Computed values

crystal, system, functional, remark, result
gas-phase reaction MoF4 → MoF3 + F, -, a collision-limit estimate on ωB97M(2)//PBE0-D3(BJ) with Lindemann falloff, not checked against measurements, log10 of the upper-bound first-order rate constant (s⁻¹) at 300 °C under 100 Pa of N2 -23.4
ionizing collision of an electron with a free CF2ICF2I molecule producing CF2ICFI + F⁺ + 2e, "parent molecule: tetrafluoro-1,2-diiodoethane", PBE0-D3(BJ)//ωB97X-D3(BJ), -, thermochemical threshold Eth(0 K) 22.05 eV
polar orthorhombic (Pca21) Hf0.5Zr0.5O2 with N on 6.25% of the anion sites and compensating vacancies on 3.12% of the O sites, "stress-free, one quasi-random Hf16Zr16O58N4 cell", DFT-LDA, not checked against measurements, a lattice parameter 5.149 Å; unit-cell parameter b 5.024 Å; cell length c 5.032 Å
amorphous In-Ga-Zn oxide (In:Ga:Zn = 5:1:6), "O atom (bonded to 1 In and 3 Zn; 3.46 Å from the defect) at an O vacancy holding one H (charge -1; as H on metal; the missing O was bonded to 2 In and 2 Zn; nearest metals Zn at 1.8 Å, In at 2.0 Å, Zn at 2.3 Å, In at 2.7 Å and In at 3.7 Å)", r2SCAN meta-GGA, "not checked against measurements; a learned potential made the glass; it may ionize in a larger cell; metals trap two of the electrons, and in HSE06 such forms are almost never as stable as charge +1; without the cell's charged background, about 0.2 eV higher per unit of positive charge; with the core hole its sign may differ", "ΔEB(O 1s, initial state) with respect to the pristine-film O average -0.20 eV; initial-state ΔBE(O 1s) vs. the same atom without the defect -0.02 eV"
gas-phase dissociative ionization e⁻ + AlMe2(O2CH) → AlMe2 + O2CH⁺ (rearranged) + 2 e⁻, -, r²SCAN-D4//ωB97X-D3(BJ), not checked against measurements, thermochemical threshold Eth(0 K) 13.46 eV
H2O(a) → OH(a) + H(a) on CoSi2(110)-Co/Si, -, harmonic transition-state theory on r²SCAN+rVV10//rev-vdW-DF2, the same calculation in rev-vdW-DF2 missed its lab check on barriers, "log10(kf/s⁻¹) at 200 °C 7.2; log10(kf/s⁻¹) at 300 °C 7.9; log10(kf/s⁻¹) at 400 °C 8.5; log10 of the reverse rate constant in s⁻¹ at 300 °C, per site at unit coverages 0.4; log10 of the reactive sticking coefficient at 300 °C -1.8"
polar o-phase (Pca21) ZrO2 (110) film with 8 layers of metal ions and vacuum on both sides, "c as the polar axis, biaxial strain of -1.5%, no adsorbates", HSE06 on r²SCAN+rVV10 geometries, not checked against measurements; the k-mesh can miss a band edge, ionization energy averaged over both surfaces 6.34 eV; mean electron affinity of the two faces 1.37 eV; computed band-gap energy (counting any surface states) 5.0 eV
interstitial O near the interfaces of the HfO2/SiO2 stack on Si(110), "0.7 Å into the amorphous SiO2 from interface 3, the second interface of SiO2 with HfO2, bonded to 1 Hf + 1 O at charge 0, bonded to 3 Hf at charge -2, Fermi level at the VBM of Si, against O2 molecules", r2SCAN meta-GGA, one site in one model; a lower state of another sort isn't counted; not checked against measurements, formation energy (q = 0) 1.69 eV; formation energy (q = -1) 0.11 eV